DFT results

ZrSSe (Se-Zr-S from the bottom) on ZrS₂ bilayer sliding from AbC AbC to AbC BcA stacking, sites lettered from the bottom, anions in capitals, strained to a common lattice
functional: rev-vdW-DF2
remark: not checked against measurements; sensitive to the choice of valence shells
interlayer binding energy (in AbC AbC stacking): 19.93 meV/Å²
sliding barrier (out of AbC AbC stacking): 34.36 meV per unit cell
sliding barrier per area (out of AbC AbC stacking): 2.922 meV/Å²
sliding barrier (out of AbC BcA stacking): 2.49 meV per unit cell
peak interlayer shear stress (out of AbC AbC stacking): 527 MPa

5-layer stack of InSe in AbbA BccB AbbA BccB CaaC stacking, sites lettered from the bottom, anions in capitals
functional: rev-vdW-DF2
remark: not checked against measurements; sensitive to the choice of valence shells
interlayer binding energy (per interface): 15.86 meV/Å²

bilayer of BiTeBr (Te-Bi-Br from the bottom) sliding from AbC AbC to AbC BcA stacking, sites lettered from the bottom, anions in capitals
functional: LDA
remark: not checked against measurements; the LDA lacks long-range dispersion
interlayer binding energy (in AbC AbC stacking): 10.63 meV/Å²

bilayer of GaSe-type Ga2SSe (S-Ga-Ga-Se from the bottom) on HfS2 sliding from AbC AccA to AbC BaaB stacking, sites lettered from the bottom, anions in capitals, strained to a common lattice
functional: LDA
remark: not checked against measurements; the LDA lacks long-range dispersion
interlayer binding energy (in AbC AccA stacking): 10.22 meV/Å²

AbA-BcB-CbC-BcB-stacked 4-layer WSe₂, sites lettered from the bottom, anions in capitals
functional: rev-vdW-DF2
remark: not checked against measurements; sensitive to the choice of valence shells
interlayer binding energy (per interface): 22.87 meV/Å²

3 ML film of WS₂ with layer sequence (AbA)(BcB)(CaC), sites lettered from the bottom, anions in capitals
functional: rev-vdW-DF2
remark: not checked against measurements; this method probably binds layers somewhat too strongly
interlayer binding energy (per interface): 22.44 meV/Å²

a bilayer of SnSSe (Se-Sn-S from the bottom) on HfSe2 sliding from AbC AcB to AbC BaC stacking, sites lettered from the bottom, anions in capitals, strained to a common lattice
functional: r²SCAN+rVV10
remark: not checked against measurements
interlayer binding energy (in AbC AcB stacking): 16.79 meV/Å²
sliding barrier (out of AbC AcB stacking): 20.04 meV per unit cell
sliding barrier per area (out of AbC AcB stacking): 1.652 meV/Å²
sliding barrier (out of AbC BaC stacking): 8.35 meV per unit cell
peak interlayer shear stress (out of AbC AcB stacking): 352 MPa